DFT results

* V_O+NH defect near the interface of a-SiO₂ on β-Ga₂O₃(2̄01), β-Ga₂O₃, 1.0 Å from interface 1: HISS (remark: one site in one model; not checked against measurements) passivation reaction energy (negative if exothermic) exchanging atoms with N2 molecules and H2 molecules (Fermi level at mid-gap of β-Ga2O3) -1.58 eV, passivation reaction energy (negative if exothermic) from NH3, releasing H2 (Fermi level at mid-gap of β-Ga2O3) -0.36 eV
* SiO₂ on strained Si₀.₇₅Ge₀.₂₅(110), lattice-matched in-plane to Si, Si dangling bond (backed by three Si, a centre of the Pb family) with added NH2 near the interface, d_int = 0.8 Å (in Si₀.₇₅Ge₀.₂₅, from interface #2): HISS (remark: one site in one model; the site was built around H, so may be tight; a lower structure may be missing; its depth differs with its charge; not checked against measurements) ΔE_rxn for passivation against N₂ and H₂ molecules at a mid-gap EF of Si₀.₇₅Ge₀.₂₅ (negative exothermic) -2.02 eV, NH₃-based passivation reaction energy with 1/2 H₂ by-product (negative if exothermic), Fermi energy at mid-gap of Si₀.₇₅Ge₀.₂₅ -0.80 eV
* Si dangling bond (backed by two Si and one Ge) with added NH2 near the interface of SiO2 on Si0.5Ge0.5(001) strained to Si, d_int = 0.8 Å (in Si₀.₅Ge₀.₅, from interface #2): r2SCAN (remark: one site in one model; the site was built around H, so may be tight; a lower structure may be missing; its depth differs with its charge; not checked against measurements) ΔE_rxn for passivation against N₂ and H₂ molecules at a mid-gap EF of Si₀.₅Ge₀.₅ (negative exothermic) -2.00 eV, NH₃-based passivation reaction energy with 1/2 H₂ by-product (negative if exothermic), Fermi energy at mid-gap of Si₀.₅Ge₀.₅ -1.01 eV